Simulation summary

When KSeCN (potassium selenocyanate) (P2_1/c) is calculated with HSE06, the calculated energy gap is 5.0 eV.

We ran HSE06 on Li2NbO6Sb (P-1) and found that its calculated energy gap is 5.0 eV.

When As6HfK2O12 (P2_1/c) is calculated with HSE06, the calculated energy gap is 4.5 eV.

When K4Cl (P-3m1) is calculated with PBE, the calculated energy gap is 0.0 eV.

When CaPtP2 (Cmcm) is calculated with HSE06, the calculated energy gap is 0.0 eV.

When K2O2 (Cmce) is calculated with G0W0 with spin-orbit coupling, the calculated energy gap is 5.4 eV.

When low albite (AlNaO8Si3) is calculated with HSE06, the calculated energy gap is 6.8 eV.

When GaGeNi (F-43m) is calculated with PBEsol, the calculated energy gap is 0.0 eV.

When Ca(ClO2)2 (calcium chlorite) (C2/m) (start: r²SCAN) is calculated with GW (G0W0@r2SCAN), the calculated energy gap is 5.6 eV.

We ran HSE06 on BiMoO6Sc (Pca2_1) and found that its calculated energy gap is 3.3 eV.

When TaOCl2 (tantalum oxide dichloride) (C2/m) is calculated with HSE06+D3, the calculated energy gap is 1.8 eV.

When ClF5Sr3 (Amm2) is calculated with r2SCAN, the calculated energy gap is 6.7 eV.

We ran G0W0 with spin-orbit coupling on BaGaHSn (P3m1) and found that its calculated energy gap is 0.7 eV.

We ran HSE06 on BiF4Tl (Immm) and found that its calculated energy gap is 4.3 eV.

We ran r2SCAN+rVV10 on KAgI2 (C2/c) and found that its calculated energy gap is 2.8 eV.

We ran HSE06 on FInO3Te (P2_1/c) and found that its calculated energy gap is 4.9 eV.